DFT results

a-SiO2 with an OH site density of 4.1 sites/nm², reaction O-[C4H12NSi]* + MoF6 → O-MoF5* + [C4H12NSi]F at a full inhibitor layer of bis(dimethylamino)dimethylsilane (bound by SiMe2(NMe2)2 + H* → SiC4H12N* + C2H7N; 2.1 per nm²), less one molecule per cell,, 1.45 nm² cell, gas at 10 Pa by transition-state theory on HSE06-D3(BJ)//r²SCAN+rVV10 (remark: not checked against measurements; its electronic state is in doubt; one patch of a glass that a learned potential made; the reference layer relaxed to a lower form; the slab has a lower form; with estimated vibrations) -> log10 of the net rate per site in s⁻¹, ignoring competing reactions (250 °C) -17.2, log10 of the net rate per site in s⁻¹, ignoring competing reactions (400 °C) -13.3, log10 of the net rate per site in s⁻¹, ignoring competing reactions (550 °C) -10.7
amorphous Si3N4 with 4.3 NH2 and 4.3 NH per nm², reaction C5HF6O2* + H2O → Hhfac + OH* at a full inhibitor layer of hexafluoroacetylacetone (enol) (bound by Hhfac + NH2* → C5HO2F6* + NH3; 1.7 per nm²), 1.16 nm² cell, gas at 10 Pa by transition-state theory on r²SCAN+rVV10 (remark: this method missed its lab check on layers' densities and losses; its edge-sharing tetrahedra may be unusually reactive; one patch of a glass that a learned potential made; the slab has a lower form) -> log10 of the net rate per site in s⁻¹, ignoring competing reactions (150 °C) -9.9, log10 of the net rate per site in s⁻¹, ignoring competing reactions (250 °C) -8.1, log10 of the net rate per site in s⁻¹, ignoring competing reactions (350 °C) -6.8, log10 of the net rate per site in s⁻¹, ignoring competing reactions (450 °C) -5.8